Computed values

calcite-type MgCO3 | PBE | ΔEf: -1.96 eV per atom; vs lab value: formation enthalpy = -1112.9 kJ/mol (298 K)
WHfCN [P3m1] | r2SCAN+D3(BJ)-ATM | ΔEf: -0.72 eV per atom
Al3PSb2 [I-4m2] | PBEsol | ΔEf: -0.22 eV per atom
AlInCdO4 [R3m] | RPBE | ΔEf: -1.70 eV per atom